Computed values

At the MGGAC level, the (010) facet of AuAl [Pnma] (thickness t = 8.8 Å) shows a work function of 4.33 eV.

According to EV93, a substitutional Br impurity at the Se site (Br_Se) in Cu₂SiSe₄ [I4̄2m] (sublattice concentration 1/20) has a density of states within about 0.4 eV of the Fermi level of 0.703 states/eV per atom.